r2SCAN with semicore states gives an O atom (bonded to 1 In and 2 Ga at 1.84 to 2.11 Å) (the higher in coupling of 2 such) in reduced-density amorphous InGaZnO₄ (ρ = 5.24 g cm⁻³) (defect-free, melt-quenched sample 1) (remark: such values missed their lab check; a learned potential made the glass) a ¹⁷O QCC (C_Q) of 5.10 MHz.
optB88-vdW//rev-vdW-DF2 gives SiCl₃N(CH₃)₂(ads) → SiCl₂N(CH₃)₂(ads) + Cl(ads) on Si-terminated CoSi₂(111) (remark: the same calculation in rev-vdW-DF2 missed its lab check) an activation barrier relative to the adsorbed reactant of 0.94 eV and a saddle-point energy with respect to the gaseous reactant of 0.17 eV.
ωB97X-D3(BJ) gives gaseous Mo(CO)5(OH2) (name: aquapentacarbonylmolybdenum) a center-to-ligand d_min(Mo–C) of 1.959 Å, a longest Mo(center)–C(ligand) distance of 2.063 Å, a center-to-ligand Mo-O separation of 2.362 Å, a narrowest C–Mo–C angle of 88 °, a maximum C-Mo-C angle of 178 ° and a smallest C–Mo–O valence angle of 90 °.
scalar-relativistic Hartree-Fock predicts that an isolated pair of neutral F and Cu atoms (lowest electronic state found, relative to the separate atoms) (remark: not checked against measurements) has an interaction energy at a separation of 0.45 Å of 688.3 eV, an interaction energy at a separation of 0.5 Å of 491.0 eV, an interaction energy at a separation of 0.6 Å of 267.3 eV, an interaction energy at a separation of 0.7 Å of 155.5 eV, an interaction energy at a separation of 0.8 Å of 93.53 eV and an interaction energy at a separation of 0.9 Å of 56.15 eV.
r2SCAN with spin–orbit coupling + Boltzmann transport with a constant relaxation time gives full-Heusler Ni₂ZrGa (after r2SCAN structural relaxation) (remark: the same calculation in r2SCAN missed its lab check on Hall coefficients for a constant mean free path; the lattice has imaginary phonons at 295 K in one or more functionals; the mean Hall coefficient's sign depends on the scattering that is assumed) an ordinary R_H at 295 K (low-field limit, negative if electron-like) of 0.241 ×10⁻¹⁰ m³/C.
HSE06-D3(BJ)//r2SCAN+rVV10 gives the reaction O-HfCl3* + H2O → O-HfCl2(OH)* + HCl (co-reactant's ligand exchange; following O-H* + HfCl4 → O-HfCl3* + HCl; the grafted Hf is bonded to two O and one OH of the surface; one surface proton has also moved) on hydroxylated m-HfO₂(001) (7.6 bridging OH nm⁻²) (1.06 nm² simulation cell) (remark: r2SCAN+rVV10 missed its lab check on barriers; a higher saddle may lie on the way; a lower path may exist; no saddle was found; the barrier may be largely the molecule's release from another site) an activation barrier from the adsorbed state of 1.59 eV.
scalar-relativistic PBE0 predicts that an isolated pair of neutral Co and Au atoms (lowest electronic state found, classical scattering by the repulsive part of the potential, by centre-of-mass energy) (remark: not checked against measurements) has a transport cross section at 100 eV of 4.41 Å², a transport cross section at 300 eV of 2.81 Å², a transport cross section at 1000 eV of 1.61 Å² and a transport cross section at 3000 eV of 0.904 Å².
r2SCAN gives an unsupported Ø 1.27 nm nanowire with [100] axial orientation, made of cubic wolfram (space group Im3̄m) (longitudinal transport at 300 K, 25 atoms per period, from projections onto atom-centered spheres) a ballistic conductance projected onto the under-coordinated atoms, normalised to the total of 77.0 %.
PBEsol + a Boltzmann size-effect model predicts that C40 tantalum disilicide (no grain boundaries, completely diffuse surface scattering, orientation average) (remark: not checked against measurements; its bulk resistivity comes from a calculation that missed its lab check) has a 295 K resistivity of a square nanowire, 5 nm × 5 nm cross-section of 75.1 uOhm cm, a 295 K resistivity of a square nanowire, 10 nm × 10 nm cross-section of 54.4 uOhm cm, a 295 K resistivity of a square nanowire, 20 nm × 20 nm cross-section of 43.9 uOhm cm and a 295 K resistivity of a square nanowire, 50 nm × 50 nm cross-section of 37.8 uOhm cm.
transition-state theory on r2SCAN+rVV10 gives an isolated Mo adatom on Ru(0001) under 1.5% biaxial compressive strain (remark: not checked against measurements) a Γ_hop per path in the easiest direction at 25 °C of 320 s⁻¹, a Γ_hop per path in the easiest direction at 100 °C of 32000 s⁻¹, a Γ_hop per path in the easiest direction at 250 °C of 6.2e+06 s⁻¹ and a Γ_hop per path in the easiest direction at 400 °C of 1.1e+08 s⁻¹.
r2SCAN+rVV10 gives tetrakis(dimethylamido)hafnium adsorbed on a full inhibitor layer of ethanol (bound by EtOH → C2H5O* + ½ H2; 4.7 per nm²) on bare Cu(111) surface (1.48 nm² periodic slab model) a nearest-neighbour distance from the molecule's Hf to inhibitor H of 3.12 Å, a height of the precursor Hf atom above the topmost heavy atom of the undisturbed layer of 3.8 Å and a q_Bader of the adsorbed molecule of 0.01 e.
one-shot HSE06 on r2SCAN+rVV10 orbitals and geometries predicts that a freestanding Hf₀.₅Zr₀.₅O₂ membrane with (011) faces and 7 cation layers, derived from the monoclinic P21/c polymorph (bare, with alternating planes of hafnium and zirconium) (remark: not checked against measurements) has an E_surf (mean of both faces) of 1.7 J/m² and a relative energy with the bulk monoclinic (P21/c) phase set to zero of 563.3 meV per cation.
r2SCAN+rVV10 gives a freestanding (111)-oriented nonpolar Pbcn ZrO₂ thin film with a thickness of 5 cation layers (indices based on a 5.0 × 5.6 × 5.2 Å unit cell, bare surfaces) (remark: not checked against measurements; the Pbcn crystal isn't quite a minimum; it may have no barrier to the lower form; only metastable) an effective coordination number in cation layer 1 from the surface, averaged over both faces of 4.9, an effective coordination number in cation layer 2 from the surface, averaged over both faces of 5.8 and an effective coordination number in cation layer 3 from the surface, averaged over both faces of 5.8.
r2SCAN with semicore states gives an O atom (bonded to 1 Ga and 3 Zn at 1.89 to 2.19 Å) in amorphous indium gallium zinc oxide with an atomic ratio of In:Ga:Zn = 1:1:2 (defect-free, melt-quenched sample 2) (remark: such values missed their lab check; a learned potential made the glass) a ¹⁷O QCC (C_Q) of 2.49 MHz.
r2SCAN+rVV10 + transition-state theory with a kT/h prefactor predicts that a dangling bond of Ge3≡Ge• type near the Ge(001)/HfO₂ interface (0.7 Å into the Ge from interface 2, the lower (001) face of Ge against HfO2, total charge 0, reaction: Ge• + H2 → Ge-H + H) (remark: one path at one site in one model; the released atom ends up bonded, not free; an end point may not be fully relaxed; more than one step, with one saddle converged; not checked against measurements) has a log10 of the zero-point-energy-corrected forward reaction frequency in Hz (s⁻¹) at 125 °C of 4.0 and a log10 of the zero-point-energy-corrected forward reaction frequency in Hz (s⁻¹) at 400 °C of 7.8.
HISS predicts that Cl on C's site in 4H-SiC (space group P63mc) (on the hexagonal site of C, net spin 0 μB at charge +1 and 1 μB at charge 0) (remark: the spin is unsure; from an extrapolated curve; such barriers missed their lab check, and real ones can be far lower) has a classical barrier for electron capture at charge state +1 (configuration-coordinate diagram) of 0.01 eV.
rev-vdW-DF2 predicts that the reaction SiBr3I* → SiBr2I* + Br* on Si-terminated tetragonal MoSi2(112) (remark: not checked against measurements; an adsorbate has partly split) has an energy change of the surface reaction, each species adsorbed on its own of -1.19 eV.
transition-state theory on rev-vdW-DF2//r2SCAN+rVV10 predicts that the reaction O-H* + Ru(tmm)(CO)3 → O-Ru(CO)3(tmm·H)* (Ru(tmm)(CO)3 = tricarbonyl(trimethylenemethane)ruthenium) at a full inhibitor layer of butylphosphonic acid (bound by BuPO3H2 + OH* → PC4H10O3* + H2O; 3.4 per nm²) on amorphous SiO₂ surface with an OH density of 4.1 nm⁻² (lateral cell area 1.45 nm², under 10 Pa of gas) (remark: not checked against measurements; a structure isn't fully relaxed; from a constrained structure, not a true saddle; one patch of a glass that a learned potential made; the slab has a lower form; with estimated vibrations) has a log10 of the first-order rate constant for reaction of the adsorbed species, in s⁻¹, at 250 °C of -23.0.
PBE0-D3(BJ)/SMD//B3LYP-D4 gives the aqueous cleavage of the Ga-P bond of Ga(OH)2(H2O)-PH2 (a cluster model of GaP) by water (6 further explicit waters, in pure water, hydrolysis) (remark: this method missed its lab check; includes the metal's uptake of water; the metal may hold too few waters) a Gibbs free energy of association of the separated reactants into the reactant complex at 25 °C of -21.3 kJ/mol, a Gibbs energy of the first transition state relative to the separated reactants (2 H transfers, 25 °C) of 33.7 kJ/mol, a Gibbs free energy of the intermediate (bond intact, no new ligand other than water on the metal) relative to the separated reactants at 25 °C of 15.0 kJ/mol and a product-complex free energy at 25 °C, referenced to the free reactants of -18.2 kJ/mol.
HISS gives the (Ge_Si–V_Si) defect complex in diamond cubic elemental silicon (space group Fd3̄m) (total spin moment of 0 μB in the 0 charge state and 1 μB in the -1 charge state, with a metastable structure in the -1 charge state) (remark: the spin is unsure; a lower electronic state was found; other motions may carry the capture; such barriers missed their lab check, and real ones can be far lower) a hole capture barrier from Marcus theory (initial charge state -1) of 0.36 eV.
ωB97M-V//ωB97X-D3(BJ) predicts that gaseous S (name: sulfur atom) (remark: not checked against measurements) has an adiabatic ionization energy of 10.38 eV.
transition-state theory on CCSD(T)//PBE0-D3(BJ) gives the gas-phase reaction AlCl2(NHtBu) → AlCl2(NH2) + Me2C=CH2 (remark: not checked against measurements) a decadic logarithm of k∞ in s⁻¹ at a temperature of 200 °C of -20.2, a decadic logarithm of k∞ in s⁻¹ at a temperature of 300 °C of -14.1 and a decadic logarithm of k∞ in s⁻¹ at a temperature of 400 °C of -9.9.
rev-vdW-DF2 predicts that the Al-terminated RuAl(100) surface with one Al atom at 2.8 Å depth replaced by Ge (remark: this method missed its lab check on pure metals) has a Ge-for-Al substitution energy vs. solid germanium and aluminum of 0.67 eV and a segregation energy ΔE_seg referenced to a like site 5.8 Å beneath the surface (negative values favour this site) of 0.16 eV.
r2SCAN predicts that cubic germanium (space group Fd3̄m) (constant hydrostatic P = 4 GPa, tension ∥ [100], other σ_ij relaxed, σ and ε referenced to the state under P alone) has a lateral strain normal to both the tensile axis and [010] at 1% elongation of -0.3 %, a lateral strain normal to both the tensile axis and [010] at 2.5% elongation of -0.7 %, a lateral strain normal to both the tensile axis and [010] at 5% elongation of -1.3 %, a lateral strain normal to both the tensile axis and [010] at 7.5% elongation of -1.9 %, a lateral strain normal to both the tensile axis and [010] at 10% elongation of -2.4 % and a lateral strain normal to both the tensile axis and [010] at 12.5% elongation of -2.8 %.